First-principles data

[DFT-PBEsol] baddeleyite (zirconia), H_O, -1 charged defect at the triply coordinated oxygen position: distance from H to Zr (the nearest Zr) = 2.08 Å, distance from H to Zr (the 2nd nearest Zr) = 2.11 Å, distance from H to Zr (the 3rd nearest Zr) = 2.16 Å, distance from H to O (the nearest O) = 2.45 Å, distance from H to O (the 2nd nearest O) = 2.55 Å